When O8Si3Ti [Cmmm] is calculated with DFT (LDA), the computed band gap E_g is 1.67 eV.

We ran DFT-PBEsol on Ba4Mg4AlGa3 [I4mm] (-1.5% uniaxial strain along [110]) and found that its atomic volume is 29.6 Å^3/atom.

We ran DFT-PBEsol on Ir5Pd [P4/mmm] and found that its atomic volume is 14.1 Å^3/atom.

When Sn8TeO7 [Cm] is calculated with r2SCAN+rVV10, the formation energy from the elements is -1.15 eV per atom.